Simulation summary

r2SCAN run on MgHf₂In in Fm-3m finished: density = 9.807 g/cm^3, mean nearest-neighbour (NN) spacing = 3.010 angstrom, lattice parameter along the a axis = 6.952 angstrom, average of the 8 shortest interatomic distances from the Hf site = 3.010 angstrom